Within r²SCAN+U, Bi2VO5 (bismuth vanadium oxide) [Ama2, no. 40] is found to have an energy of the lowest non-altermagnetic order relative to the lowest altermagnetic order of -33.9 meV per magnetic atom.

Within DFT-HSE06, CuBe2GaSe4 (copper beryllium gallium selenide) [I-42m, no. 121] is found to have a computed min. direct gap of 2.82 eV.